Simulation summary

compound; space group; measured; method; result
BaY2PdO5; P4/mbm; -; HSE06; theoretical E_g (direct) 4.06 eV
AsSe2; C2; -; HSE06; theoretical E_g (direct) 1.87 eV
tetragonal Ag2 Al1 B1 Se4; I4̄; -; HSE06; "theoretical E_g (direct) 2.45 eV; bandgap calculated with spin–orbit coupling (SOC) 2.41 eV"
triclinic Cs1 S3 Sn1; P1̄; band gap 2.44 eV (triclinic); HSE06; theoretical E_g (direct) 2.87 eV